Calculated properties

compound	case	functional	remark	result
clean Ru(0001)	reaction RuCpEt(CO)2 → C9H9O2Ru* + H* (by C-H scission; RuCpEt(CO)2 = dicarbonyl(cyclopentadienyl)(ethyl)ruthenium) at a full inhibitor layer of acetic acid (bound by AcOH → C2H3O2* + ½ H2; 7.6 per nm²), less one molecule per cell,, 1.57 nm² periodic slab, gas held at 10 Pa	transition-state theory on r²SCAN+rVV10	not checked against measurements; with estimated vibrations	Arrhenius activation energy of the reaction from the adsorbed state (250 °C) 0.97 eV; log10 of the prefactor of the reaction from the adsorbed state in s⁻¹ (250 °C) 11.0; log10 of the rate constant of the reaction from the adsorbed state in s⁻¹ (250 °C) 1.7; log10 of the reaction probability per collision (250 °C) -12.4
amorphous HfO₂ surface with an OH density of 6.7 nm⁻²	reaction OH* + iPrOH → OiPr* + H2O (iPrOH = isopropanol), 1.19 nm² periodic slab, gas held at 10 Pa	transition-state theory on rev-vdW-DF2//r²SCAN+rVV10	this method missed its lab check on sticking probabilities; one patch of a glass that a learned potential made	Arrhenius activation energy of the reaction from the adsorbed state (250 °C) 0.38 eV; log10 of the rate constant of the reaction from the adsorbed state in s⁻¹ (250 °C) 9.1; log10 of the reverse rate constant in s⁻¹ (250 °C) 10.3; log10 of the reaction probability per collision (250 °C) -0.8
OH-terminated a-WO₃ (4.1 OH/nm²) as a model for tungsten native oxide	reaction O-H* + Ru(EtCp)(NC4H4) → O-Ru(EtCp)* + pyrrole (Ru(EtCp)(NC4H4) = (ethylcyclopentadienyl)(pyrrolyl)ruthenium), 1.46 nm² periodic slab, gas held at 10 Pa	transition-state theory on rev-vdW-DF2//r²SCAN+rVV10	this method missed its lab check on sticking probabilities; one patch of a glass that a learned potential made	Arrhenius activation energy of the reaction from the adsorbed state (250 °C) 0.48 eV; log10 of the rate constant of the reaction from the adsorbed state in s⁻¹ (250 °C) 8.5; log10 of the reverse rate constant in s⁻¹ (250 °C) 11.2; log10 of the reaction probability per collision (250 °C) -0.1
clean Cu(111)	reaction HfCpCl3 → Hf(C5H5)Cl2* + Cl* (HfCpCl3 = trichloro(cyclopentadienyl)hafnium) at a full inhibitor layer of acetylacetone (enol) (bound by Hacac → C5H7O2* + ½ H2; 2.7 per nm²), less one molecule per cell,, 1.48 nm² periodic slab, gas held at 10 Pa	transition-state theory on rev-vdW-DF2//r²SCAN+rVV10	not checked against measurements; the inhibitors move aside, over an unknown barrier; with estimated vibrations	Arrhenius activation energy of the reaction from the adsorbed state (250 °C) 0.14 eV; log10 of the rate constant of the reaction from the adsorbed state in s⁻¹ (250 °C) 11.8; log10 of the reverse rate constant in s⁻¹ (250 °C) 11.1; log10 of the forward rate per site in s⁻¹, ignoring the reverse reaction (250 °C) 3.5
methylated amorphous SiO₂ with 2.8 × 10¹⁴ Si-CH₃/cm² and 1.4 × 10¹⁴ OH/cm² (SiOCH model)	reaction O-H* + APTES → O-Si(OEt)2(C3H8N)* + EtOH (APTES = (3-aminopropyl)triethoxysilane), 1.45 nm² periodic slab, gas held at 10 Pa	transition-state theory on optB88-vdW//r²SCAN+rVV10	r2SCAN+rVV10 missed its lab check on sticking probabilities; one patch of a glass that a learned potential made; the slab may have a lower form	Arrhenius activation energy of the reaction from the adsorbed state (250 °C) 1.13 eV; log10 of the rate constant of the reaction from the adsorbed state in s⁻¹ (250 °C) 0.3; log10 of the reverse rate constant in s⁻¹ (250 °C) 3.4; log10 of the reaction probability per collision (250 °C) -5.9
amorphous InGaZnO₄ surface with an OH density of 6.9 nm⁻²	reaction [C4H9S]* + Ru(EtCp)2 → EtCp* + [C4H9S]Ru(EtCp) (Ru(EtCp)2 = bis(ethylcyclopentadienyl)ruthenium) at a full inhibitor layer of butanethiol (bound by BuSH + OH* → C4H9S* + H2O; 5.2 per nm²), 1.16 nm² periodic slab, gas held at 10 Pa	transition-state theory on HSE06-D3(BJ)//r²SCAN+rVV10	not checked against measurements; from a constrained structure, not a true saddle; one patch of a glass that a learned potential made; the slab has a lower form; with estimated vibrations	Arrhenius activation energy of the reaction from the adsorbed state (250 °C) 3.91 eV; log10 of the rate constant of the reaction from the adsorbed state in s⁻¹ (250 °C) -25.0; log10 of the reaction probability per collision (250 °C) -37.4
amorphous Al₂O₃ surface with an OH density of 7.2 nm⁻²	reaction O-H* + WF6 → O-WF5* + HF at a full inhibitor layer of acetic acid (bound by AcOH + OH* → C2H3O2* + H2O; 5.4 per nm²), 1.11 nm² periodic slab, gas held at 10 Pa	transition-state theory on ωB97M-V//r²SCAN+rVV10	not checked against measurements; an unconfirmed saddle; one patch of a glass that a learned potential made; the reference layer relaxed to a lower form; the slab has a lower form; with estimated vibrations	Arrhenius activation energy of the reaction from the adsorbed state (400 °C) 2.59 eV; log10 of the rate constant of the reaction from the adsorbed state in s⁻¹ (400 °C) -6.1; log10 of the reaction probability per collision (400 °C) -20.9
non-crystalline Si₃N₄ with 4.3 surface NH₂ and 4.3 surface NH per square nanometer	reaction [C5H9O2]* + HfCp(NMe2)3 → NMe2* + [C5H9O2]Hf(C5H5)(NMe2)2 (HfCp(NMe2)3 = (cyclopentadienyl)tris(dimethylamido)hafnium) at a full inhibitor layer of pivalic acid (bound by tBuCOOH + NH2* → C5H9O2* + NH3; 3.4 per nm²), 1.16 nm² periodic slab, gas held at 10 Pa	transition-state theory on rev-vdW-DF2//r²SCAN+rVV10	not checked against measurements; from a constrained structure, not a true saddle; its edge-sharing tetrahedra may be unusually reactive; one patch of a glass that a learned potential made; other bonds change too; the slab has a lower form; with estimated vibrations	Arrhenius activation energy of the reaction from the adsorbed state (250 °C) 6.68 eV; log10 of the rate constant of the reaction from the adsorbed state in s⁻¹ (250 °C) -53.4; log10 of the reaction probability per collision (250 °C) -67.1
O-terminated TiN(111) with 1 ML O on the sites of the next N layer and H on 1/3 of the O atoms	reaction O-H* + butanal → O-(butanal·H)*, 0.93 nm² periodic slab, gas held at 10 Pa	transition-state theory on rev-vdW-DF2//r²SCAN+rVV10	this method missed its lab check on sticking probabilities	Arrhenius activation energy of the reaction from the adsorbed state (250 °C) 0.32 eV; log10 of the rate constant of the reaction from the adsorbed state in s⁻¹ (250 °C) 8.5; log10 of the reverse rate constant in s⁻¹ (250 °C) 10.5; log10 of the forward rate per site in s⁻¹, ignoring the reverse reaction (250 °C) 1.3
clean Mo(110)	reaction Mo(NtBu)2(NMe2)2 → C12H29MoN4* + H* (by C-H scission; Mo(NtBu)2(NMe2)2 = bis(tert-butylimido)bis(dimethylamido)molybdenum), 1.54 nm² periodic slab, gas held at 10 Pa	transition-state theory on optB88-vdW//r²SCAN+rVV10	r2SCAN+rVV10 missed its lab check on sticking probabilities; a lower path may exist; with estimated vibrations	Arrhenius activation energy of the reaction from the adsorbed state (250 °C) 0.77 eV; log10 of the rate constant of the reaction from the adsorbed state in s⁻¹ (250 °C) 6.3; log10 of the reverse rate constant in s⁻¹ (250 °C) -1.6; log10 of the reaction probability per collision (250 °C) 0.0
clean W(110)	reaction Hf(NEtMe)4 → C12H31HfN4* + H* (by C-H scission; Hf(NEtMe)4 = tetrakis(ethylmethylamido)hafnium), 1.13 nm² periodic slab, gas held at 10 Pa	transition-state theory on r²SCAN+rVV10	this method missed its lab check on sticking probabilities; crowded by its periodic images	Arrhenius activation energy of the reaction from the adsorbed state (250 °C) 0.31 eV; log10 of the prefactor of the reaction from the adsorbed state in s⁻¹ (250 °C) 12.9; log10 of the rate constant of the reaction from the adsorbed state in s⁻¹ (250 °C) 9.9; log10 of the reverse rate constant in s⁻¹ (250 °C) -0.2; log10 of the reaction probability per collision (250 °C) 0.0
Cu2O(100) with 5.6 bridging OH per nm² (a model of copper's native oxide)	reaction [C2H5O]* + MoCl5 → Cl* + [C2H5O]MoCl4 at a full inhibitor layer of ethanol (bound by EtOH + OH* → C2H5O* + H2O; 5.6 per nm²), less one molecule per cell,, 1.43 nm² cell, gas at 10 Pa	transition-state theory on optB88-vdW//r²SCAN+rVV10	not checked against measurements; from a constrained structure, not a true saddle; with estimated vibrations	Arrhenius activation energy of the reaction from the adsorbed state (400 °C) 0.69 eV; log10 of the rate constant of the reaction from the adsorbed state in s⁻¹ (400 °C) 8.4; log10 of the reaction probability per collision (400 °C) 0.0
amorphous TiO₂ at 4.1 OH per nm² with surface O-MoO₂Cl* formed via O-H* + MoO₂Cl₂ → O-MoO₂Cl* + HCl	reaction MoO2Cl* + H2 → MoHO2* + HCl, 1.46 nm² periodic slab, gas held at 10 Pa	transition-state theory on optB88-vdW//r²SCAN+rVV10	not checked against measurements; one patch of a glass that a learned potential made; the precursor's own reaction is doubtful	Arrhenius activation energy of the reaction from the adsorbed state (250 °C) 1.26 eV; log10 of the rate constant of the reaction from the adsorbed state in s⁻¹ (250 °C) -2.9; log10 of the reverse rate constant in s⁻¹ (250 °C) 7.3; Arrhenius activation energy of desorption of the gaseous product (250 °C) 0.39 eV; log10 of the rate constant of desorption of the gaseous product in s⁻¹ (250 °C) 11.3; log10 of the reaction probability per collision (250 °C) -15.2
amorphous Si2N2O with 1.7 NH2, 3.4 OH and 3.4 NH per nm²	reaction N-H* + Ru(EtCp)2 → N-Ru(EtCp)* + EtCpH (Ru(EtCp)2 = bis(ethylcyclopentadienyl)ruthenium), 1.18 nm² cell, gas at 10 Pa	transition-state theory on rev-vdW-DF2//r²SCAN+rVV10	this method missed its lab check on sticking probabilities; its edge-sharing tetrahedra may be unusually reactive; one patch of a glass that a learned potential made; the slab has a lower form; with estimated vibrations	Arrhenius activation energy of the reaction from the adsorbed state (250 °C) 2.01 eV; log10 of the rate constant of the reaction from the adsorbed state in s⁻¹ (250 °C) -7.3; log10 of the reverse rate constant in s⁻¹ (250 °C) 8.5; log10 of the reaction probability per collision (250 °C) -19.1
hydroxylated m-ZrO₂(-111) with 4.5 bridging OH/nm²	reaction C5H7O2* + H2O → Hacac + OH* at a full inhibitor layer of acetylacetone (enol) (bound by Hacac + OH* → C5H7O2* + H2O; 3.0 per nm²), 1.33 nm² periodic slab, gas held at 10 Pa	transition-state theory on optB88-vdW//r²SCAN+rVV10	r2SCAN+rVV10 missed its lab check on layers' densities and losses; an upper limit	Arrhenius activation energy of the reaction from the adsorbed state (250 °C) 1.43 eV; log10 of the rate constant of the reaction from the adsorbed state in s⁻¹ (250 °C) -1.3; log10 of the reaction probability per collision (250 °C) -11.6
bare C54-TiSi2(001)	reaction Ru(tmm)(CO)3 → Ru(tmm)(CO)2* + CO* (Ru(tmm)(CO)3 = tricarbonyl(trimethylenemethane)ruthenium) at a full inhibitor layer of pyridine (bound by pyridine → C5H4N* + H*; 3.8 per nm²), 1.57 nm² cell, gas at 10 Pa	transition-state theory on rev-vdW-DF2//r²SCAN+rVV10	not checked against measurements; from a constrained structure, not a true saddle; the slab has a lower form; the top may be a constrained point on the way into the layer; with estimated vibrations	Arrhenius activation energy of the reaction from the adsorbed state (250 °C) 2.48 eV; log10 of the rate constant of the reaction from the adsorbed state in s⁻¹ (250 °C) -12.4; log10 of the reverse rate constant in s⁻¹ (250 °C) -7.8; log10 of the reaction probability per collision (250 °C) -25.5